DFT results

Crystal & Space group & Case & experiment & Method & Remark & Result \\
\hline
Ag1 F6 Fr2 K1 & Fm$\bar{3}$m & neutral native F interstitial, 30-atom supercell, referenced to the pure elements & - & PET-MAD-S 1.6 (machine-learned potential) & - & E$_{f}$ 0.60 eV \\
B4 Lu2 Rh5 & Fmmm & - & - & WC & - & density of states N(E) averaged over approximately E$_{F}$ ± 0.4 eV 0.325 states/eV per atom \\
Pb3 S3 Sn2 Te2 & Cm & Se at the S position (next to 5 Pb and 1 Sn), 1/9 substitution & - & PBEsol & - & ΔE$_{sub}$ 0.02 eV \\
Ca2 Pd3 Sb4 & I4/mmm & neutral missing Ca atom (12-fold site), simulation box of 36 atoms & - & r²SCAN & - & average outward relaxation of the first-neighbor shell around the defect 0.008 angstrom; largest displacement of a host atom 0.060 angstrom \\
Ca2Ni2Zn & Immm & (100) surface, 8.2 Å film & - & LDA & - & density of states N(E) averaged over approximately E$_{F}$ ± 0.2 eV 0.576 states/eV per atom \\
Ge1 Si5 (001) surface & P2/c & film thickness: 12.3 Å, termination: H & - & HSE06 & - & calculated VBM–CBM gap 1.76 eV \\
Mn2PAs & Pmn21 & (010) surface, 10.6 Å film & - & r²SCAN & doubtful: it includes the strain energy of another functional's geometry & surface formation energy 1.28 J m⁻² \\
Co1 Fe3 La4 N4 Sn4 & I$\bar{4}$2m & - & - & PBEsol & - & density of states N(E) averaged over approximately E$_{F}$ ± 0.4 eV 0.582 states/eV per atom; near-E$_{F}$ spin polarization -36.63 %; maximum spin magnetic moment on a single atom 2.141 Bohr magnetons; mixing energy relative to LaCoSnN and LaFeSnN in the P4/nmm structure 10.36 meV/atom \\
Ti4CN3 & P2/c & - & - & PBEsol+DMFT & - & calculated VBM–CBM gap 0.00 eV \\
Ni$_{2}$Si (dinickel silicide) & P$\bar{6}$2m & (10$\bar{1}$0) surface plane, film thickness 5.5 Å & Ni2Si (Pnma): work function 4.79 eV (polycrystal) & r²SCAN & - & E$_{vac}$ − E$_{F}$ 4.99 eV \\
orthorhombic SiAs2 & Pbam & Ga substituting for Si (site 1 of 2), 1 in 16 & - & r²SCAN+D4 & doubtful: it includes the strain energy of another functional's geometry & ΔE$_{sub}$ 0.36 eV \\
Hf1 Se6 Ta1 Zr1 & - & ultrathin sheet & - & PBEsol & - & density of states N(E) averaged over approximately E$_{F}$ ± 0.4 eV 0.354 states/eV per atom \\
As2 Pt2 Sr1 & P2$_{1}$/c & - & - & HSE06 & - & density of states N(E) averaged over approximately E$_{F}$ ± 0.4 eV 0.378 states/eV per atom \\
ordered Sr$_{0.75}$Ca$_{0.25}$O & Pm$\bar{3}$m & - & - & HSE06 & - & electron band mass 0.52 mₑ \\
Ca1 Mg1 Sb2 (100) surface & Pmmn & film thickness 6.5 Å & - & r²SCAN+D3(BJ) & doubtful: it includes the strain energy of another functional's geometry & surface formation energy 1.00 J m⁻² \\
Ag1 Ga2 Sc2 (100) surface & P4/mbm & film thickness 6.7 Å & - & HSE06 & - & calculated VBM–CBM gap 0.00 eV \\